First-principles data

gas-phase reaction Sn(NEt2)2 → Sn(NEt2) + NEt2 / PBE0-D3(BJ) / Sn-N bond length to the leaving ligand in the reactant 2.047 Å / total bond order to the leaving ligand (Wiberg-Mayer analysis) 0.98 / relaxed force constant of the bond that breaks 264 N/m / net Bader charge on the leaving group in the reactant -0.54 e / De (frozen fragment geometries) 262 kJ mol⁻¹